Computed values

Br6 Cs2 Cu1 Sb1 (#123); revPBE; theoretical band-gap energy 0.00 eV
RuAsP (Pmn21); DFT (PBEsol); V/N 15.4 Å3/atom
Sb2Te3 (R-3m), -1.5% biaxial strain in the (0001) plane; DFT-LDA; strain energy Es 3.429 meV/atom; average in-plane stress (tensile positive) -1.183 GPa
GaAlSb2 (P3m1); DFT (PBEsol) (remark: without LO-TO splitting); highest-frequency Γ mode without LO–TO splitting 315 cm⁻¹